According to an optimally tuned hybrid (PBE-based), baddeleyite-type TaON has a tuned short-range exact-exchange mixing parameter of 15.5 % and a second central moment of the Wannier function used in the tuning procedure of 1.88 Å².

According to r2SCAN linear response, Monte Carlo, Ruddlesden-Popper K3Ni2F7 has a Néel point calculated by the linear-response method of 180 K.

According to r2SCAN+rVV10, (H3O)UO2(PO4) (Pc) has a calculated smallest direct gap of 2.59 eV.

At the r2SCAN level, Ba2Ca3AuBi3 (P6_3/mcm) (ISPIN = 1) shows an E_form of -1.04 eV atom⁻¹.

According to r2SCAN, RbMn2As2H (I4mm) has a magnetic moment per atom of 0.00 Bohr magnetons per atom.

At the r2SCAN level, Ba2LaCu3O7 (Pmmm) shows a crystal density of 6.65 g/cm3, an energy above the convex hull of competing phases of 3 meV per atom, an atomisation energy per atom of 5.07 eV atom⁻¹ and a N(EF) of 0.23 per eV per atom.

At the r2SCAN+rVV10 level, CuTiF4 (P2_1/c) shows an E_form of -2.79 eV atom⁻¹.

At the r2SCAN level, ordered MnSe0.5S0.5 (P4/nmm) shows a magnetic moment per atom of 0.00 Bohr magnetons per atom.

According to r2SCAN+D4, LaMoSbO6 (P-42_1m) has an average volume per atom of 15.5 A^3/atom.

According to r2SCAN, BaGdMoO4 (Cmcm) has a crystal density of 7.42 g/cm3, an energy above the convex hull of competing phases of 98 meV per atom and an atomisation energy per atom of 6.15 eV atom⁻¹.

According to a test of r2SCAN's magnetic order (no splitting calculated), CoMnO4 (I4_1md) has an average altermagnetic spin splitting (HSE06) of 0.000 eV.

At the r2SCAN+rVV10 level, RbSbO3 (R-3) shows a crystal density of 5.19 g/cm3 and an atomisation energy per atom of 4.23 eV atom⁻¹.

According to r2SCAN, ThFe4P2 (P4_2/mnm) has an average volume per atom of 14.5 A^3/atom.

According to r2SCAN+rVV10, Ag2PtBr5 (P-1) has an E_form of -0.37 eV atom⁻¹.

According to r2SCAN+rVV10, LiCa3Mg (R-3m) has an E_form of -0.01 eV atom⁻¹.

At the a learned potential, which relaxed it where DFT didn't level, SrC2O2N2 (P1) shows a MLIP-optimized volume of 11.99 A^3/atom and an energy above hull after MLIP-only relaxation of 107 meV per atom.